DFT results

Formula & Space group & Case & Theory & Result \\
\hline
Sr$_{4}$SbBr$_{5}$ & No. 12 & (010)-oriented surface, 6.9 Å thick film & HISS & electron affinity 2.59 eV \\
Fe$_{4}$RhPd$_{4}$ & No. 139 & - & DFT (r2SCAN) & unit-cell parameter a 7.862 Å; cell parameter along the c axis 4.029 Å; calculated density 10.03 g/cm^3; mean nearest-neighbour (NN) spacing 2.596 Å; separation of the closest pair of atoms 2.593 Å \\